crystal  space group  system  theory  remark  eigenvalue of A(¹H) closest to zero [MHz]  ¹H principal hyperfine coupling constant (intermediate in magnitude) [MHz]  ¹H principal hyperfine coupling constant (largest in magnitude) [MHz]
ZrSiO4  I41/amd  interstitial H next to interstitial H, charge -1, spin 1/2, about C1 symmetry, nucleus: H with 1 H at 0.74 Å and 1 Zr at 2.29 Å, part of the defect, 2.74 Å from the atom with the most spin  hybrid DFT (HSE06)  this charge is never the stable one  11.7  20.3  25.2